{"compound": "GePt3", "space_group": "I4/mcm, no. 140", "system": "P = 3 GPa", "method": "DFT-r2SCAN", "ΔV/V [%]": -1.286}
{"compound": "Ga2InPt2Sc", "space_group": "P-3m1, no. 164", "system": "P = 5 GPa", "method": "DFT-r2SCAN", "ΔV/V [%]": -3.970}
{"compound": "Pt4Pd5", "space_group": "I4/mmm", "system": "at 4 GPa", "method": "DFT-r2SCAN", "ΔV/V [%]": -1.749}
{"compound": "Ca3In2O6", "space_group": "I4/mmm", "system": "at 12 GPa", "method": "DFT-r2SCAN", "ΔV/V [%]": -8.348}
{"compound": "Cu2S4SiSr", "space_group": "P-42c, no. 112", "system": "P = 3 GPa", "method": "DFT-HSE06", "ΔV/V [%]": -4.323}
{"compound": "Ge11Si2Sn", "space_group": "R3m, no. 160", "system": "P = 6 GPa", "method": "DFT-r2SCAN", "ΔV/V [%]": -6.804}
{"compound": "Pd7In", "space_group": "I4/mmm", "system": "at 7.5 GPa", "method": "DFT-r2SCAN", "ΔV/V [%]": -3.800}
{"compound": "GePb4Sn", "space_group": "P-3m1, no. 164", "system": "P = 2 GPa", "method": "DFT-r2SCAN", "ΔV/V [%]": -4.986}
{"compound": "YAB (Al3B4O12Y)", "space_group": "R32, no. 155", "system": "P = 8 GPa", "method": "DFT-HSE06", "ΔV/V [%]": -3.724}
{"compound": "Ge8SiC7", "space_group": "P3m1", "system": "at 1.5 GPa", "method": "r2SCAN+rVV10", "ΔV/V [%]": -2.321}
{"compound": "PtS6TiZr", "space_group": "P3m1, no. 156", "system": "P = 3 GPa", "method": "r2SCAN+D3(BJ)", "ΔV/V [%]": -6.321}
{"compound": "AsPdYb", "space_group": "P-62m, no. 189", "system": "P = 4 GPa", "method": "DFT-r2SCAN", "remark": "doubtful: the pseudopotential, basis or grid may have caused an error", "ΔV/V [%]": -3.689}
{"compound": "FeSi2Ta2", "space_group": "P4/mbm, no. 127", "system": "P = 2 GPa", "method": "DFT-r2SCAN", "ΔV/V [%]": -0.852}
{"compound": "WS2 (tungsten disulfide)", "space_group": "P-6m2, no. 187", "system": "P = 4.5 GPa", "method": "HSE06+D3", "ΔV/V [%]": -7.542}
{"compound": "Ge2Hf3", "space_group": "P4/mbm, no. 127", "system": "P = 7.5 GPa", "method": "DFT-r2SCAN", "ΔV/V [%]": -4.760}
{"compound": "Ir5CoAl4", "space_group": "P4/mmm", "system": "at 20 GPa", "method": "DFT-PBEsol", "ΔV/V [%]": -6.529}
{"compound": "Cr3Mo3Si2", "space_group": "R-3, no. 148", "system": "P = 5 GPa", "method": "DFT-r2SCAN", "ΔV/V [%]": -1.809}
{"compound": "Al9MoNiTa", "space_group": "R3, no. 146", "system": "P = 5 GPa", "method": "DFT-r2SCAN", "ΔV/V [%]": -3.428}
{"compound": "Cd2Hg2MgS5", "space_group": "R3m, no. 160", "system": "P = 8 GPa", "method": "DFT-r2SCAN", "ΔV/V [%]": -10.04}
{"compound": "Ge5SSe3Te", "space_group": "R3m", "system": "at 2 GPa", "method": "DFT-PBEsol", "ΔV/V [%]": -3.667}
{"compound": "CsS2Sc", "space_group": "P63/mmc, no. 194", "system": "P = 1.5 GPa", "method": "DFT-HSE06", "ΔV/V [%]": -2.823}
{"compound": "TiCoCu", "space_group": "I4mm", "system": "at 5 GPa", "method": "DFT-r2SCAN", "ΔV/V [%]": -2.892}
{"compound": "Sb2ZnZr6", "space_group": "P-62m, no. 189", "system": "P = 1 GPa", "method": "DFT-r2SCAN", "ΔV/V [%]": -0.853}
{"compound": "1T-niobium disulfide", "system": "P = 1.5 GPa", "method": "r2SCAN+D3(BJ)", "ΔV/V [%]": -3.240}